Simulation summary

- VSi2 (P6222), free-standing 1.05 nm thick (0001) film, 5 atomic layers: RPBE on rescaled r²SCAN geometries largest local magnetic moment on any atom 1.22 μB, lowest site magnetic moment (largest moment taken as positive) -0.01 μB, net total of the atom-resolved magnetic moments (15-atom cell) 2.83 μB